Calculated properties

| Compound | Symmetry | Functional | Result |
|---|---|---|---|
| GaPd3Li | Cmcm | DFT (r2SCAN) | interband ε2 (3 eV) 11; interband ε2 (5 eV) 4.6 |
| La2MgRh3Sb4 | P-4m2 | DFT (r2SCAN) | interband ε2 (3 eV) 11; interband ε2 (5 eV) 7.9 |
| TiTaCuAu | P4mm | DFT (r2SCAN) | interband ε2 (0.5 eV) 43; interband ε2 (0.75 eV) 31; interband ε2 (1 eV) 26; interband ε2 (1.25 eV) 22; interband ε2 (1.5 eV) 20; interband ε2 (2 eV) 30 |
| InMo3Te3 | P63/m | r2SCAN+rVV10 | interband ε2 (3 eV) 19; interband ε2 (5 eV) 14 |
| Zn4ScCa | Pmmm | DFT (r2SCAN) | interband ε2 (0.5 eV) 78; interband ε2 (0.75 eV) 53; interband ε2 (1 eV) 32; interband ε2 (1.25 eV) 20; interband ε2 (1.5 eV) 15; interband ε2 (2 eV) 12 |
| InZnCuLa | F-43m | DFT (r2SCAN) | interband ε2 (0.5 eV) 3.4; interband ε2 (0.75 eV) 7.3; interband ε2 (1 eV) 19; interband ε2 (1.25 eV) 36; interband ε2 (1.5 eV) 39; interband ε2 (2 eV) 18 |
| Ga3IrTa2 | P63/mmc | DFT (r2SCAN) | interband ε2 (0.5 eV) 74; interband ε2 (0.75 eV) 40; interband ε2 (1 eV) 32; interband ε2 (1.25 eV) 27; interband ε2 (1.5 eV) 22; interband ε2 (2 eV) 18 |
| ZnLa3N | P4/mbm | r2SCAN+rVV10 | interband ε2 (3 eV) 6.3; interband ε2 (5 eV) 5.6 |